DFT results

Calculations on hexagonal SnIn2O [P6_3/mmc] with r2SCAN yield an E_f of -0.47 eV per atom. With LDA, we obtain for monoclinic ordered Mn8Sn0.5Ge0.5 [C2/m] (remark: doubtful: it includes the strain energy of another functional's geometry) an E_f of 0.05 eV per atom. With vdW-DF3-opt1, we obtain for hexagonal InZnY [P-6m2] (remark: doubtful: it includes the strain energy of another functional's geometry) an E_f of -0.49 eV per atom. With SevenNet-0 (machine-learned potential), we obtain for rhombohedral HgAsP [R3m] (remark: doubtful: it relaxed to a cell whose proportions differ from the given one's by over 8%) an E_f of 0.03 eV per atom. Calculations on hexagonal VCr2TiC2 [P6_3/mmc] with PBEsol yield an E_f of -0.28 eV per atom. Calculations on tetragonal Re2Cr5 [I4/mmm] with WC (remark: doubtful: it includes the strain energy of another functional's geometry) yield an E_f of 0.04 eV per atom. With vdW-DF-cx, we obtain for tetragonal Mg4Y3Sr [P4/mmm] an E_f of -0.06 eV per atom. With MACE-MPA-0 (machine-learned potential), we obtain for hexagonal CuNiSr2 [P6_3/mmc] an E_f of -0.09 eV per atom. Calculations on BaPt2Si [P63/mmc] with MACE-MPA-0 (machine-learned potential) yield an E_f of -0.77 eV per atom. Calculations on rhombohedral MnAg2TeO6 [R3] with LAK (remark: doubtful: it includes the strain energy of another functional's geometry) yield an E_f of -1.25 eV per atom. With PET-OMat-S (machine-learned potential), we obtain for U2Ta [P6/mmm] an E_f of 0.07 eV per atom. Calculations on tetragonal CuAg7 [P4/mmm] with PET-OMAD-S (machine-learned potential) yield an E_f of 0.03 eV per atom.